Relaxed structures from a DFT study of Co(iPr-dad)2 adsorbed on Si-terminated CoSi2(111) precovered with 6.1 Co per nm²

They can include metastable forms and reference structures, such as a clean host or a free molecule. Learned potentials proposed many of the starting structures, and made any amorphous part.

A slab (C16Co58H32N4Si96), relaxed in rev-vdW-DF2 with the first 72 atoms held:
206
Lattice="13.1029 0 0 -6.5515 11.3475 0 0 0 30" pbc="T T F"
Si 4.368 0 6
Si 10.919 0 6
Si 1.092 1.891 6
Si 7.643 1.891 6
Si -2.184 3.783 6
Si 4.368 3.783 6
Si 1.092 5.674 6
Si 7.643 5.674 6
Si -2.184 7.565 6
Si 4.368 7.565 6
Si -5.46 9.456 6
Si 1.092 9.456 6
Co 2.184 0 6.772
Co 8.735 0 6.772
Co -1.092 1.891 6.772
Co 5.46 1.891 6.772
Co 2.184 3.783 6.772
Co 8.735 3.783 6.772
Co -1.092 5.674 6.772
Co 5.459 5.674 6.772
Co -4.368 7.565 6.772
Co 2.184 7.565 6.772
Co -1.092 9.456 6.772
Co 5.459 9.456 6.772
Si 0 0 7.544
Si 6.551 0 7.544
Si 3.276 1.891 7.544
Si 9.827 1.891 7.544
Si 0 3.783 7.544
Si 6.551 3.783 7.544
Si -3.276 5.674 7.544
Si 3.276 5.674 7.544
Si 0 7.565 7.544
Si 6.551 7.565 7.544
Si -3.276 9.456 7.544
Si 3.276 9.456 7.544
Si 2.184 0 9.088
Si 8.735 0 9.088
Si -1.092 1.891 9.088
Si 5.46 1.891 9.088
Si 2.184 3.783 9.088
Si 8.735 3.783 9.088
Si -1.092 5.674 9.088
Si 5.459 5.674 9.088
Si -4.368 7.565 9.088
Si 2.184 7.565 9.088
Si -1.092 9.456 9.088
Si 5.459 9.456 9.088
Co 0 0 9.861
Co 6.551 0 9.861
Co 3.276 1.891 9.861
Co 9.827 1.891 9.861
Co 0 3.783 9.861
Co 6.551 3.783 9.861
Co -3.276 5.674 9.861
Co 3.276 5.674 9.861
Co 0 7.565 9.861
Co 6.551 7.565 9.861
Co -3.276 9.456 9.861
Co 3.276 9.456 9.861
Si 4.368 0 10.633
Si 10.919 0 10.633
Si 1.092 1.891 10.633
Si 7.643 1.891 10.633
Si -2.184 3.783 10.633
Si 4.368 3.783 10.633
Si 1.092 5.674 10.633
Si 7.643 5.674 10.633
Si -2.184 7.565 10.633
Si 4.368 7.565 10.633
Si -5.46 9.456 10.633
Si 1.092 9.456 10.633
Si 3.269 1.865 12.177
Si 9.828 1.879 12.184
Si -0.01 3.768 12.178
Si 6.548 3.765 12.17
Si 9.828 5.65 12.183
Si 3.271 5.673 12.176
Si -0.007 7.558 12.171
Si 6.531 7.554 12.179
Si -3.281 9.445 12.18
Si 3.269 9.435 12.182
Si -0.02 11.326 12.184
Si 6.535 11.326 12.172
Co 1.08 1.863 12.936
Co 7.631 1.872 12.929
Co 4.368 3.77 12.926
Co 1.077 5.677 12.939
Co 7.631 5.662 12.934
Co -2.179 7.553 12.943
Co 7.631 9.45 12.945
Co -2.176 3.768 12.97
Co 4.359 7.559 12.976
Co 1.083 9.439 12.954
Co -2.195 11.331 12.974
Co 4.365 11.328 12.95
Si 8.735 -0.001 13.74
Si 5.452 1.868 13.749
Si 2.173 3.779 13.702
Si 8.738 3.766 13.713
Si 5.452 5.682 13.749
Si 8.732 7.545 13.726
Si 11.995 1.88 13.758
Si -1.104 5.652 13.767
Si 2.192 7.56 13.767
Si 5.445 9.442 13.775
Si -1.1 9.457 13.766
Si -4.358 11.332 13.764
Si 4.332 3.768 15.14
Si 1.119 1.891 15.16
Si 7.629 1.858 15.192
Si 1.089 5.65 15.171
Si 7.637 5.68 15.197
Si -2.2 7.552 15.173
Si 7.652 9.407 15.171
Si 1.105 9.478 15.197
Si 4.341 11.331 15.226
Si 10.916 3.749 15.289
Si 4.357 7.572 15.294
Si -2.183 11.319 15.292
Co 2.175 3.768 15.997
Co 8.692 3.751 16.002
Co 8.72 7.513 16.039
Co 8.737 0.033 16.054
Co 12.015 1.818 16.089
Co 5.463 1.863 16.088
Co -1.1 5.64 16.113
Co 5.456 5.684 16.078
Co 2.171 7.552 16.104
Co -1.088 9.433 16.107
Co 5.444 9.476 16.123
Co -4.358 11.322 16.105
Si 6.529 0.004 16.834
Si 3.301 1.831 16.849
Si -0.052 3.741 16.814
Si 9.805 5.597 16.821
Si 3.276 9.444 16.815
Si -3.254 9.453 16.846
Si 9.862 1.953 16.877
Si 6.519 3.785 16.882
Si 3.307 5.732 16.892
Si 6.533 7.531 16.863
Si 0.001 7.529 17.208
Si 6.5 11.331 17.176
Co 4.312 3.782 17.342
Co 1.109 1.887 17.378
Co 1.117 5.604 17.392
Co -2.217 7.521 17.383
Co 7.653 9.434 17.38
Co 1.087 9.463 17.447
Co 7.658 1.954 17.605
Co 7.634 5.616 17.619
Co 10.809 0.002 17.672
C 7.966 3.163 19.124
H 9.122 3.436 19.171
H 1.642 8.979 19.166
Co 9.544 1.822 19.266
H -1.695 4.357 19.35
C 7.27 4.477 19.302
H 1.159 10.762 19.263
H 5.001 1.014 19.39
H 7.925 8.439 19.394
N 10.192 0.045 19.502
N 7.611 1.899 19.539
N 7.97 5.617 19.528
H 5.64 7.297 19.509
C 11.596 0.094 19.586
H 6.221 4.377 19.625
H 0.661 3.606 19.808
C 1.618 9.914 19.796
C 12.114 1.386 19.931
N 11.245 2.366 19.917
H 4.926 2.695 19.949
H 5.58 10.539 19.904
H 3.694 9.395 20.075
H 0.065 1.525 20.189
C 5.213 1.672 20.244
H -3.782 7.731 20.24
C -1.482 3.755 20.256
C 8.239 7.919 20.326
C 3.031 10.265 20.258
C 7.465 6.616 20.488
C 5.953 6.872 20.477
C -0.011 3.941 20.613
H 0.959 9.651 20.637
C 6.682 1.579 20.65
H 5.362 5.962 20.655
H 0.177 5.014 20.765
H 6.885 0.526 20.894
H 4.577 1.368 21.089
H 9.666 4.207 21.133
H 8.051 8.595 21.173
H 5.697 7.591 21.272
C -2.372 4.264 21.393
H 0.252 3.414 21.545
H 7.73 6.2 21.484
H -2.138 5.319 21.6
H 6.753 3.479 21.733
C 3.068 10.593 21.753
C 7.014 2.421 21.883
H 8.973 0.107 21.978
H 8.088 2.362 22.118
H 4.091 10.842 22.073
H 10.908 3.677 22.308
H 2.72 9.73 22.34
H 6.446 2.052 22.75

A slab (C16Co58H32N4Si96, net moment 1.6 μB), relaxed in rev-vdW-DF2 with the first 72 atoms held:
206
Lattice="13.1029 0 0 -6.5515 11.3475 0 0 0 30" pbc="T T F"
Si 4.368 0 6
Si 10.919 0 6
Si 1.092 1.891 6
Si 7.643 1.891 6
Si -2.184 3.783 6
Si 4.368 3.783 6
Si 1.092 5.674 6
Si 7.643 5.674 6
Si -2.184 7.565 6
Si 4.368 7.565 6
Si -5.46 9.456 6
Si 1.092 9.456 6
Co 2.184 0 6.772
Co 8.735 0 6.772
Co -1.092 1.891 6.772
Co 5.46 1.891 6.772
Co 2.184 3.783 6.772
Co 8.735 3.783 6.772
Co -1.092 5.674 6.772
Co 5.459 5.674 6.772
Co -4.368 7.565 6.772
Co 2.184 7.565 6.772
Co -1.092 9.456 6.772
Co 5.459 9.456 6.772
Si 0 0 7.544
Si 6.551 0 7.544
Si 3.276 1.891 7.544
Si 9.827 1.891 7.544
Si 0 3.783 7.544
Si 6.551 3.783 7.544
Si -3.276 5.674 7.544
Si 3.276 5.674 7.544
Si 0 7.565 7.544
Si 6.551 7.565 7.544
Si -3.276 9.456 7.544
Si 3.276 9.456 7.544
Si 2.184 0 9.088
Si 8.735 0 9.088
Si -1.092 1.891 9.088
Si 5.46 1.891 9.088
Si 2.184 3.783 9.088
Si 8.735 3.783 9.088
Si -1.092 5.674 9.088
Si 5.459 5.674 9.088
Si -4.368 7.565 9.088
Si 2.184 7.565 9.088
Si -1.092 9.456 9.088
Si 5.459 9.456 9.088
Co 0 0 9.861
Co 6.551 0 9.861
Co 3.276 1.891 9.861
Co 9.827 1.891 9.861
Co 0 3.783 9.861
Co 6.551 3.783 9.861
Co -3.276 5.674 9.861
Co 3.276 5.674 9.861
Co 0 7.565 9.861
Co 6.551 7.565 9.861
Co -3.276 9.456 9.861
Co 3.276 9.456 9.861
Si 4.368 0 10.633
Si 10.919 0 10.633
Si 1.092 1.891 10.633
Si 7.643 1.891 10.633
Si -2.184 3.783 10.633
Si 4.368 3.783 10.633
Si 1.092 5.674 10.633
Si 7.643 5.674 10.633
Si -2.184 7.565 10.633
Si 4.368 7.565 10.633
Si -5.46 9.456 10.633
Si 1.092 9.456 10.633
Si 3.276 1.867 12.178
Si 9.819 1.882 12.181
Si -0.027 3.776 12.184
Si 6.545 3.766 12.167
Si 3.265 5.664 12.181
Si 9.823 5.655 12.176
Si 6.533 7.542 12.174
Si 0 7.556 12.168
Si -3.276 9.448 12.177
Si 3.268 9.429 12.176
Si -0.005 11.338 12.18
Si 6.536 11.336 12.167
Co 1.084 1.879 12.927
Co 4.365 3.766 12.938
Co 7.637 5.646 12.95
Co -2.169 7.552 12.94
Co 1.086 9.442 12.949
Co 7.629 9.449 12.922
Co 4.357 11.326 12.938
Co 7.635 1.891 12.964
Co 10.895 3.777 12.983
Co 1.076 5.676 12.954
Co 4.354 7.548 12.974
Co -2.178 11.335 12.969
Si 11.995 1.887 13.719
Si 2.166 3.768 13.725
Si 5.454 5.671 13.745
Si 8.734 7.551 13.695
Si -4.359 11.342 13.728
Si 2.189 11.338 13.75
Si 5.45 1.871 13.768
Si 8.736 3.78 13.799
Si -1.111 5.646 13.778
Si 2.188 7.559 13.774
Si 5.443 9.438 13.753
Si -1.097 9.459 13.765
Si 7.645 9.431 15.134
Si 7.646 1.849 15.194
Si 1.078 1.878 15.187
Si 4.32 3.743 15.159
Si 1.082 5.651 15.183
Si 7.657 5.669 15.211
Si -2.199 7.544 15.171
Si 1.104 9.457 15.184
Si 4.347 11.321 15.203
Si 10.889 3.776 15.312
Si 4.331 7.546 15.277
Si -2.174 11.343 15.283
Co 11.998 1.848 16.007
Co 2.142 3.729 16.038
Co 8.716 7.575 15.987
Co -4.383 11.327 16.049
Co 5.447 1.87 16.121
Co 5.459 5.629 16.062
Co -1.117 5.65 16.13
Co 2.191 7.554 16.135
Co -1.091 9.44 16.103
Co 5.426 9.444 16.114
Co 2.223 11.322 16.072
Co 8.683 3.815 16.176
Si 6.497 7.549 16.667
Si 3.245 1.837 16.837
Si 9.839 1.902 16.825
Si 3.278 5.672 16.797
Si -3.254 9.506 16.807
Si -0.064 3.73 16.863
Si 9.796 5.657 16.866
Si -6.528 11.326 16.918
Si -0.042 11.329 16.867
Si 3.335 9.41 17.008
Si -0.012 7.542 17.197
Si 6.568 3.84 17.309
Co 7.636 1.874 17.4
Co 4.338 3.763 17.361
Co 1.088 5.603 17.39
Co -2.242 7.569 17.395
Co 7.655 9.411 17.427
Co 1.119 9.462 17.395
Co 11.006 0.055 17.633
Co 1.028 1.852 17.593
Co 7.601 5.844 17.59
Co 5.611 9.412 18.729
N 7.437 8.573 19.1
C 7.254 7.126 19.244
H 8.509 0.022 19.311
H 3.765 1.054 19.296
C 11.658 1.108 19.257
C -0.112 1.797 19.326
H -2.952 8.351 19.291
H 3.294 5.605 19.397
N 1.09 1.202 19.476
H 10.885 1.833 19.549
N 4.801 11.135 19.564
H -0.244 2.829 19.708
H 8.083 6.599 19.75
C 5.961 6.831 19.791
N 5.022 7.746 19.776
H -4.652 10.23 19.82
H 2.165 2.979 19.963
H 2.986 8.069 20.03
H 9.024 1.462 20.237
H 5.777 5.826 20.192
C -4.792 9.187 20.151
C 8.93 0.364 20.268
C 3.413 1.247 20.32
C 2.052 1.936 20.334
C -3.429 8.503 20.285
C 3.286 5.989 20.427
C 3.763 7.441 20.501
H 3.478 9.929 20.608
C 3.698 11.001 20.575
H 4.167 1.874 20.82
H 2.25 5.934 20.796
H -3.491 7.529 20.793
H 3.362 0.283 20.852
H -2.748 9.143 20.867
H 8.208 0.121 21.063
H 3.893 5.315 21.053
H 6.663 9.77 21.428
C 7.607 9.218 21.51
C 1.511 1.989 21.768
H 0.567 2.55 21.827
C 10.791 0.111 21.933
H 10.945 1.202 21.934
H 7.395 8.201 21.873
C 3.93 7.83 21.978
H 1.328 0.968 22.139
H 4.36 8.829 22.102
H 5.201 10.983 22.171
H -4.855 9.72 22.251
H 2.241 2.477 22.433
H 4.606 7.113 22.47
H 2.959 7.797 22.497
H 3.522 11.215 22.731

A slab (C16Co58H32N4Si96), relaxed in rev-vdW-DF2 with the first 72 atoms held:
206
Lattice="13.1029 0 0 -6.5515 11.3475 0 0 0 30" pbc="T T F"
Si 4.368 0 6
Si 10.919 0 6
Si 1.092 1.891 6
Si 7.643 1.891 6
Si -2.184 3.783 6
Si 4.368 3.783 6
Si 1.092 5.674 6
Si 7.643 5.674 6
Si -2.184 7.565 6
Si 4.368 7.565 6
Si -5.46 9.456 6
Si 1.092 9.456 6
Co 2.184 0 6.772
Co 8.735 0 6.772
Co -1.092 1.891 6.772
Co 5.46 1.891 6.772
Co 2.184 3.783 6.772
Co 8.735 3.783 6.772
Co -1.092 5.674 6.772
Co 5.459 5.674 6.772
Co -4.368 7.565 6.772
Co 2.184 7.565 6.772
Co -1.092 9.456 6.772
Co 5.459 9.456 6.772
Si 0 0 7.544
Si 6.551 0 7.544
Si 3.276 1.891 7.544
Si 9.827 1.891 7.544
Si 0 3.783 7.544
Si 6.551 3.783 7.544
Si -3.276 5.674 7.544
Si 3.276 5.674 7.544
Si 0 7.565 7.544
Si 6.551 7.565 7.544
Si -3.276 9.456 7.544
Si 3.276 9.456 7.544
Si 2.184 0 9.088
Si 8.735 0 9.088
Si -1.092 1.891 9.088
Si 5.46 1.891 9.088
Si 2.184 3.783 9.088
Si 8.735 3.783 9.088
Si -1.092 5.674 9.088
Si 5.459 5.674 9.088
Si -4.368 7.565 9.088
Si 2.184 7.565 9.088
Si -1.092 9.456 9.088
Si 5.459 9.456 9.088
Co 0 0 9.861
Co 6.551 0 9.861
Co 3.276 1.891 9.861
Co 9.827 1.891 9.861
Co 0 3.783 9.861
Co 6.551 3.783 9.861
Co -3.276 5.674 9.861
Co 3.276 5.674 9.861
Co 0 7.565 9.861
Co 6.551 7.565 9.861
Co -3.276 9.456 9.861
Co 3.276 9.456 9.861
Si 4.368 0 10.633
Si 10.919 0 10.633
Si 1.092 1.891 10.633
Si 7.643 1.891 10.633
Si -2.184 3.783 10.633
Si 4.368 3.783 10.633
Si 1.092 5.674 10.633
Si 7.643 5.674 10.633
Si -2.184 7.565 10.633
Si 4.368 7.565 10.633
Si -5.46 9.456 10.633
Si 1.092 9.456 10.633
Si 3.275 1.879 12.181
Si 9.824 1.882 12.182
Si -0.019 3.778 12.182
Si 6.546 3.771 12.166
Si 9.823 5.647 12.18
Si 3.273 5.673 12.18
Si -0.008 7.547 12.167
Si 6.531 7.543 12.178
Si -3.281 9.443 12.181
Si 3.272 9.433 12.181
Si -0.01 11.333 12.176
Si 6.542 11.333 12.17
Co 1.079 1.888 12.925
Co 7.631 1.89 12.94
Co 4.376 3.782 12.945
Co 1.084 5.673 12.945
Co 7.635 5.652 12.946
Co -2.18 7.542 12.946
Co 1.078 9.432 12.938
Co 7.625 9.436 12.932
Co 4.367 11.331 12.943
Co 10.912 3.769 12.981
Co 4.362 7.556 12.984
Co -2.181 11.338 12.962
Si 2.178 3.768 13.725
Si 8.725 7.563 13.73
Si -4.373 11.339 13.697
Si 2.184 11.336 13.716
Si 5.446 1.875 13.758
Si 12.002 1.883 13.754
Si 8.747 3.774 13.77
Si -1.097 5.644 13.772
Si 5.452 5.686 13.775
Si 2.194 7.556 13.769
Si 5.45 9.444 13.77
Si -1.107 9.458 13.754
Si 1.074 1.896 15.19
Si 7.636 1.86 15.165
Si 4.359 3.786 15.172
Si 1.098 5.641 15.179
Si 7.637 5.683 15.177
Si -2.201 7.532 15.171
Si 7.618 9.427 15.198
Si 1.088 9.456 15.161
Si 4.353 11.337 15.208
Si 10.918 3.77 15.301
Si 4.365 7.547 15.304
Si -2.192 11.342 15.273
Co 2.167 3.733 16.032
Co 8.704 7.578 16.042
Co -4.422 11.339 15.971
Co 2.2 11.328 16.022
Co 12.021 1.843 16.087
Co 5.448 1.869 16.105
Co 8.726 3.776 16.109
Co -1.096 5.642 16.122
Co 5.456 5.683 16.129
Co 2.174 7.54 16.113
Co -1.111 9.449 16.09
Co 5.462 9.458 16.122
Si -3.292 9.469 16.697
Si 3.275 1.841 16.771
Si 9.837 1.892 16.778
Si -0.014 3.71 16.849
Si 3.286 9.423 16.787
Si 9.841 5.63 16.867
Si 3.286 5.688 16.86
Si 6.538 7.615 16.917
Si -0.046 11.333 16.873
Si 6.475 11.338 17.046
Si 6.539 3.783 17.19
Si -0.009 7.522 17.225
Co 7.647 1.862 17.374
Co 4.315 3.758 17.38
Co 1.106 5.593 17.395
Co 7.655 5.71 17.391
Co -2.229 7.565 17.384
Co 1.079 9.454 17.366
Co 10.833 0.017 17.64
Co 1.168 1.774 17.619
Co -5.377 9.591 17.638
H 10.408 3.711 19.022
C -4.295 10.627 19.035
C 2.044 0.739 19.114
H -1.107 2.939 19.067
H 4.932 6.781 19.171
H -3.207 7.993 19.161
H -3.252 10.319 19.172
C 3.39 10.955 19.408
N 10.973 0.544 19.516
N 0.769 1.113 19.527
H 2.897 1.283 19.545
H 2.349 11.298 19.453
H 1.143 3.903 19.607
N -5.295 9.833 19.593
Co 6.126 10.854 19.572
H 9.382 1.861 19.707
C 11.092 3.127 19.656
C 3.687 9.649 19.877
H 2.867 8.939 20.039
C 10.423 1.819 20.094
H 3.4 6.927 20.068
C 4.495 6.877 20.175
H 7.62 7.835 20.172
C -3.402 8.212 20.235
N 4.928 9.361 20.161
H 2.609 3.194 20.319
C -4.841 8.684 20.446
C 1.53 3.352 20.479
H -1.744 3.761 20.516
H -2.652 8.932 20.594
C 0.765 2.049 20.701
H 4.732 5.954 20.728
H -3.261 7.269 20.784
H -0.281 2.306 20.871
C 5.076 8.082 20.913
H 6.141 7.902 21.033
H 1.418 3.991 21.37
C 10.325 1.661 21.615
H 9.754 0.758 21.878
H 2.317 1.022 21.851
C -5.017 9.052 21.923
C 1.26 1.319 21.95
H 9.811 2.533 22.045
H 0.662 0.415 22.131
H 11.319 1.58 22.08
H 7.09 9.467 22.121
H -4.27 9.807 22.211
C 4.477 8.237 22.316
H 3.381 8.335 22.268
H 8.235 8.164 22.557
H 1.173 1.978 22.828
H 4.876 9.129 22.821
H 4.713 7.354 22.928

A slab (C16Co58H32N4Si96, net moment 0.6 μB), relaxed in rev-vdW-DF2 with the first 72 atoms held:
206
Lattice="13.1029 0 0 -6.5515 11.3475 0 0 0 30" pbc="T T F"
Si 4.368 0 6
Si 10.919 0 6
Si 1.092 1.891 6
Si 7.643 1.891 6
Si -2.184 3.783 6
Si 4.368 3.783 6
Si 1.092 5.674 6
Si 7.643 5.674 6
Si -2.184 7.565 6
Si 4.368 7.565 6
Si -5.46 9.456 6
Si 1.092 9.456 6
Co 2.184 0 6.772
Co 8.735 0 6.772
Co -1.092 1.891 6.772
Co 5.46 1.891 6.772
Co 2.184 3.783 6.772
Co 8.735 3.783 6.772
Co -1.092 5.674 6.772
Co 5.459 5.674 6.772
Co -4.368 7.565 6.772
Co 2.184 7.565 6.772
Co -1.092 9.456 6.772
Co 5.459 9.456 6.772
Si 0 0 7.544
Si 6.551 0 7.544
Si 3.276 1.891 7.544
Si 9.827 1.891 7.544
Si 0 3.783 7.544
Si 6.551 3.783 7.544
Si -3.276 5.674 7.544
Si 3.276 5.674 7.544
Si 0 7.565 7.544
Si 6.551 7.565 7.544
Si -3.276 9.456 7.544
Si 3.276 9.456 7.544
Si 2.184 0 9.088
Si 8.735 0 9.088
Si -1.092 1.891 9.088
Si 5.46 1.891 9.088
Si 2.184 3.783 9.088
Si 8.735 3.783 9.088
Si -1.092 5.674 9.088
Si 5.459 5.674 9.088
Si -4.368 7.565 9.088
Si 2.184 7.565 9.088
Si -1.092 9.456 9.088
Si 5.459 9.456 9.088
Co 0 0 9.861
Co 6.551 0 9.861
Co 3.276 1.891 9.861
Co 9.827 1.891 9.861
Co 0 3.783 9.861
Co 6.551 3.783 9.861
Co -3.276 5.674 9.861
Co 3.276 5.674 9.861
Co 0 7.565 9.861
Co 6.551 7.565 9.861
Co -3.276 9.456 9.861
Co 3.276 9.456 9.861
Si 4.368 0 10.633
Si 10.919 0 10.633
Si 1.092 1.891 10.633
Si 7.643 1.891 10.633
Si -2.184 3.783 10.633
Si 4.368 3.783 10.633
Si 1.092 5.674 10.633
Si 7.643 5.674 10.633
Si -2.184 7.565 10.633
Si 4.368 7.565 10.633
Si -5.46 9.456 10.633
Si 1.092 9.456 10.633
Si 3.28 1.874 12.181
Si 9.824 1.878 12.176
Si -0.014 3.768 12.175
Si 6.548 3.773 12.17
Si 3.276 5.667 12.177
Si 9.819 5.656 12.184
Si -0.016 7.549 12.169
Si 6.528 7.556 12.184
Si 3.267 9.427 12.178
Si -3.283 9.454 12.185
Si -0.019 11.327 12.179
Si 6.544 11.33 12.17
Co 1.083 1.872 12.935
Co 7.628 1.88 12.931
Co 4.381 3.777 12.948
Co 1.087 5.671 12.932
Co 7.625 5.666 12.942
Co -2.189 7.56 12.946
Co 1.076 9.428 12.944
Co 7.629 9.454 12.94
Co 4.369 11.328 12.938
Co 10.915 3.764 12.966
Co 4.356 7.548 12.984
Co -2.188 11.338 12.98
Si 2.185 3.775 13.714
Si 8.734 3.78 13.729
Si -1.105 5.662 13.736
Si 8.722 7.561 13.727
Si 2.174 11.333 13.716
Si 5.449 1.869 13.765
Si 12.001 1.888 13.754
Si 5.452 5.682 13.786
Si 2.195 7.556 13.772
Si 5.456 9.427 13.767
Si -1.108 9.456 13.773
Si -4.361 11.331 13.759
Si 1.097 1.896 15.157
Si 7.641 1.853 15.16
Si 4.347 3.766 15.177
Si 1.1 5.636 15.156
Si 7.606 5.678 15.21
Si -2.199 7.574 15.209
Si 7.633 9.437 15.213
Si 1.086 9.457 15.174
Si 4.334 11.32 15.159
Si 10.911 3.767 15.272
Si 4.369 7.549 15.308
Si -2.191 11.324 15.302
Co 2.178 3.764 16.019
Co 8.689 3.791 16.04
Co 8.701 7.56 16.029
Co 2.171 11.329 16.021
Co 5.444 1.859 16.108
Co 11.985 1.897 16.094
Co -1.106 5.692 16.056
Co 2.185 7.546 16.114
Co -1.119 9.407 16.127
Co 5.485 9.428 16.104
Co -4.387 11.309 16.092
Co 5.488 5.671 16.155
Si 9.829 5.664 16.639
Si 9.822 1.938 16.843
Si 3.294 5.676 16.844
Si -3.29 9.428 16.8
Si 3.277 1.827 16.867
Si -0.068 3.785 16.859
Si 6.56 7.536 16.912
Si 3.307 9.406 16.873
Si -0.051 11.318 16.869
Si 6.559 11.31 17.003
Si 6.574 3.831 17.118
Si -0.071 7.544 17.183
Co 10.883 0.013 17.364
Co 1.078 1.905 17.364
Co 7.633 1.867 17.378
Co 4.35 3.748 17.387
Co 1.093 5.648 17.366
Co 1.107 9.447 17.385
Co -2.29 7.47 17.629
Co 7.814 5.693 17.674
Co 7.66 9.407 17.672
C 9.275 5.241 19.017
H -2.282 10.028 19.036
H 9.53 4.178 19.061
C -2.682 6.177 19.1
H 3.993 6.898 19.07
H 4.159 0.438 19.173
H 7.839 2.867 19.313
C 6.858 10.045 19.444
H -1.746 5.733 19.469
N -3.036 7.455 19.521
N -4.919 9.613 19.537
H 1.992 0.304 19.573
N 8.091 5.669 19.618
Co 8.089 7.629 19.619
H 6.647 11.115 19.568
C -2.604 10.841 19.698
H -0.483 8.694 19.759
C 5.861 9.144 19.907
H 4.835 9.506 20.04
C 3.836 7.131 20.132
C -4.093 10.77 20.06
H 6.322 4.698 20.185
N 6.222 7.925 20.204
H 3.306 8.094 20.195
C 7.845 3.223 20.366
H -0.311 7.03 20.365
C 7.378 4.674 20.495
H 3.168 6.36 20.548
C -0.768 8.011 20.572
H -1.961 10.816 20.591
C -2.284 7.93 20.733
H 8.853 3.068 20.779
H 7.145 2.584 20.924
H 5.518 6.095 20.909
C 5.166 7.126 20.883
H -2.652 8.937 20.927
H -0.33 8.389 21.51
C -4.332 10.896 21.568
H -2.348 6.029 21.815
H -5.406 10.96 21.8
H 2.707 0.462 21.942
C -2.657 7.079 21.948
C 7.515 5.082 21.965
H 7.329 6.153 22.108
H -3.742 7.104 22.115
H -3.918 10.037 22.117
H 8.53 4.863 22.326
C 4.994 7.617 22.325
H 4.559 8.629 22.337
H 6.803 4.512 22.582
H -2.157 7.47 22.846
H 4.315 6.948 22.875
H 5.954 7.655 22.859
